{"formula": "ReO3F", "sg": "Cmc2_1", "xc": "r2SCAN+rVV10", "theoretical density [g/cm³]": 5.93, "cohesive energy of the solid [eV atom⁻¹]": 5.32}
{"formula": "MgCd3S4", "sg": "P-43m", "xc": "BEEF-vdW", "calculated minimum vertical gap between the valence and conduction bands [eV]": 1.57}
{"formula": "Bi2CdO6", "sg": "P-31m", "xc": "r2SCAN+rVV10", "theoretical density [g/cm³]": 8.31, "formation energy ΔE_cp relative to the most competing phases [meV per atom]": 70, "cohesive energy of the solid [eV atom⁻¹]": 3.63}
{"formula": "GaAs co-doped with 10^20.7 cm⁻³ Zn and 10^17.6 cm⁻³ S and grown at 1000 °C with an anion share of 0.48", "xc": "r2SCAN", "log₁₀(p/cm⁻³)": 20.70, "log10 of the solubility limit in cm⁻³": 20.75}